First-principles data

We ran rev-vdW-DF2 on CH2CHCH2-precovered Mo(321) (2.7 CH2CHCH2 per nm²) with adsorbed CHOH (cell cross-section 1.11 nm^2) and found that its shortest bond from adsorbate C to surface Mo is 2.17 Å, its shortest bond from adsorbate O to surface Mo is 2.27 Å, its C-H bond length within the adsorbate is 1.11 Å, its C-O bond length within the adsorbate is 1.50 Å and its O-H bond length within the adsorbate is 1.00 Å.